compound; case; functional; remark; increase in s-electron count within the atomic sphere relative to the same atom without the defect
amorphous InGaZnO4 of low density (5.24 g/cm³); "Ga atom (with a share of the trapped electrons; neighbours O at 1.85, 1.85 and 1.87 Å; nearest metal Zn at 2.55 Å; 1.63 Å from the defect) at an O vacancy (charge 0; the missing O was bonded to 1 Ga and 2 Zn; nearest metals Zn at 1.4 Å, Zn at 1.6 Å, Ga at 1.6 Å, Zn at 3.5 Å and Ga at 3.6 Å)"; r2SCAN; a learned potential made the glass; 0.05